| Crystal | Symmetry | Case | Theory | Remark | Result |
|---|---|---|---|---|---|
| gold(III) chloride | P2₁/c, no. 14 | +3% biaxial (001) strain at constant perpendicular cell length | DFT-LDA | doubtful | hole effective mass (harmonic mean over directions) 2.364 m0 |
| KScTe2 | R-3m | - | DFT-LDA | - | hole effective mass (harmonic mean over directions) 0.245 m0; G_VRH 22.76 GPa; Young's modulus (Voigt–Reuss–Hill average) 56.88 GPa; elastic stiffness constant C11 71.36 GPa; elastic stiffness constant C12 20.31 GPa |
| germanium dioxide | Ama2, no. 40 | - | r2SCAN meta-GGA | - | hole effective mass (harmonic mean over directions) 4.603 m0; median of the optical transition energies 11.00 eV |
| SnGeO₃ | R3̄, no. 148 | +1% [112̄0] uniaxial strain | rev-vdW-DF2 | - | hole effective mass (harmonic mean over directions) 0.600 m0; E_strain 0.680 meV atom⁻¹; σ_uniaxial (tensile > 0) 1.581 GPa |
| β-cristobalite silica | I4̄2d, no. 122 | +2.4% biaxial strain parallel to (100) | optB88-vdW | - | hole effective mass (harmonic mean over directions) 2.125 m0 |
| Ba₃Ti₂O₇ | Imm2, no. 44 | -3% biaxial (010) strain at constant perpendicular cell length | r2SCAN meta-GGA | doubtful | hole effective mass (harmonic mean over directions) 0.754 m0 |
| Cs2LiAlH6 | Fm-3m | on the lattice of Rb2LiAlH6 | LAK | - | hole effective mass (harmonic mean over directions) 0.854 m0; median of the optical transition energies 8.196 eV |
| Rb₂TiWN₄ | I4̄, no. 82 | - | r2SCAN+SOC | - | hole effective mass (harmonic mean over directions) 0.708 m0 |
| rhombohedral Lu₆MoO₁₂ | - | - | r2SCAN meta-GGA | doubtful | hole effective mass (harmonic mean over directions) 2.143 m0 |
| C₂Br₃N | P2₁/c, no. 14 | P = 1.5 GPa | r2SCAN+D3(BJ) | doubtful | hole effective mass (harmonic mean over directions) 2.756 m0 |
| LaLuO3 | Pnma | -3.6% biaxial strain in the (100) plane | r2SCAN meta-GGA | - | hole effective mass (harmonic mean over directions) 1.151 m0; E_strain 32.50 meV atom⁻¹; average in-plane stress (tensile positive) -11.68 GPa |
| YTeF | P6₃/mmc, no. 194 | - | EV93 | - | hole effective mass (harmonic mean over directions) 0.331 m0 |
| Sc3Ga2Al3P8 | Cmm2 | - | TPSS | - | hole effective mass (harmonic mean over directions) 1.466 m0 |
| C₁₄H₄Se₁₂ | P2₁, no. 4 | - | mTASK | - | hole effective mass (harmonic mean over directions) 1.173 m0 |
| WMoS3Se | - | sheet, +2% uniaxial strain in its plane, at right angles to a shortest lattice vector, other dimensions held | r2SCAN meta-GGA | - | hole effective mass (harmonic mean over directions) 2.201 m0; E_strain 5.022 meV atom⁻¹; uniaxial stress (tension positive) 2.641 N/m |
| C₈H₂₂N₂O₂₀ | P1̄, no. 2 | P = 4.5 GPa | rVV10 | doubtful | hole effective mass (harmonic mean over directions) 2.442 m0 |